First-principles data

| compound | symmetry | case | theory | P-wave modulus M at small strain [GPa] |
|---|---|---|---|---|
| LiTaO3 | R3c | LiNbO3-type phase, uniaxially strained normal to (0001), no Poisson relaxation | DFT-r2SCAN | 291 |